Calculations on the (110) surface of cubic Mn3Ga (Fm-3m) (4.0 Å film) with DFT-PBEsol (remark: not the ground state; doubtful: the cells may be in different spin or electronic states, so their differences needn't come from the stated change) yield an electronic density of states near the Fermi level (within about 0.2 eV) of 0.988 states/eV per atom.
Calculations on a Na-for-Sr substitution (NaSr) in fluorite-type SrCl2 (Fm-3m, cubic) (1 in 16) with DFT-r2SCAN yield an a of 6.986 angstrom, a ⟨d_NN⟩ (dopant site, 8-fold coordination) of 3.043 angstrom and a volumetric strain based on volume per atom of -0.356 %.